[r2SCAN] BaSr3Cu8(BO3)8 (space group #16): total magnetic moment per atom = 0.00 μB/atom
[r²SCAN+U] BaSrCoWO6 (space group #160): total magnetic moment per atom = 0.00 μB/atom